Simulation summary

Compound & Symmetry & System & Functional & Result \\
\hline
Ca5Ga2Al & Fmmm & In substituting for Ga, 1 in 8 & HSE12s & D(E) averaged from about 0.4 eV below to about 0.4 eV above E$_F$ 0.611 states/eV per atom \\
Cu$_3$Ga$_3$Se$_2$Te$_4$ & C2, No. 5 & nickel substituting for copper (NiCu) (site 3 of 3), 8.33% Ni & r²SCAN & net spin magnetic moment per cell 1 Bohr magnetons; highest spin moment of any atom 0.831 Bohr magnetons \\
Hf$_3$S$_3$Se$_2$Te & Cm, No. 8 & 2D sheet, 2 layers & r2SCAN+D3(BJ) & computed minimum direct energy gap 0.513 eV \\
Pd3Au2AgSn6 & C2/m & - & GGA-PBEsol & D(E) averaged from about 0.4 eV below to about 0.4 eV above E$_F$ 0.353 states/eV per atom \\
CrRu$_8$ & I4/mmm, No. 139 & - & MACE-MPA-0 (machine-learned potential) & average volume per atom 14 Å³ per atom \\
Mg$_5$Ni & P4/mmm, No. 123 & - & TASK & D(E) averaged from about 0.2 eV below to about 0.2 eV above E$_F$ 0.336 states/eV per atom \\
B$_2$Si$_2$Ge$_2$AsP & P$\bar{4}$, No. 81 & - & PET-OMat-S (machine-learned potential) & elastic constant C$_{44}$ 92.14 GPa; highest Γ-point phonon frequency of the simulation cell 716.4 cm^-1; ΔE$_{mix}$ vs. P$\bar{4}$ BSiGeAs and P$\bar{4}$ BSiGeP 5.509 meV per atom; ν$_{VRH}$ 0.200; empirically estimated Vickers hardness 11.56 GPa; longitudinal acoustic velocity (polycrystalline average) 7.089 km s⁻¹ \\
Cu$_3$Si & C2/m, No. 12 & - & r2SCAN+rVV10 & D(E) averaged from about 0.4 eV below to about 0.4 eV above E$_F$ 0.288 states/eV per atom \\
RbCoBiCl6 & P312 & (11-20) surface, 10.0 Å film & r²SCAN & highest spin moment of any atom 2.632 Bohr magnetons \\
Ti$_2$PdS$_6$ & P$\bar{1}$, No. 2 & 2D sheet, 1 layer & HSE06+D3 & cleaving energy 0.3 J/m2 \\
Al4GaP3As2 & Cm & (010) surface, 7.8 Å film & TASK & E$_{vac}$ − E$_{CBM}$ 3.7 eV \\
Ag9Cu & P4/mmm & - & PET-OMAD-S (machine-learned potential) & Hill-averaged shear modulus G$_H$ 38.71 GPa; VRH-averaged elastic modulus E 104.5 GPa; elastic constant C$_{11}$ 175.2 GPa; elastic constant C$_{12}$ 70.67 GPa; elastic constant C$_{13}$ 103.9 GPa; elastic constant C$_{33}$ 141.5 GPa \\
ordered Hf$_{0.5}$Zr$_{0.5}$Au & P4mm, No. 99 & - & HSE & computed energy gap 0.0 eV \\
Ir2CoAl3 & P4/mmm & - & r2SCAN-L & D(E) averaged from about 0.4 eV below to about 0.4 eV above E$_F$ 0.225 states/eV per atom; spin polarization P close to the Fermi level 30.22 %; highest spin moment of any atom 0.553 Bohr magnetons \\
ordered Ca$_2$NBr$_{0.5}$I$_{0.5}$ & R$\bar{3}$m, No. 166 & (11$\bar{2}$0)-oriented surface, 5.6 Å film & GGA-PBEsol & E$_{vac}$ − E$_{CBM}$ 2.4 eV \\
MgPt4Pd4 & I4/mmm & neutral Pt vacancy, 27-atom cell, from the pure elements & r²SCAN & formation energy E$_f$ 1.4 eV \\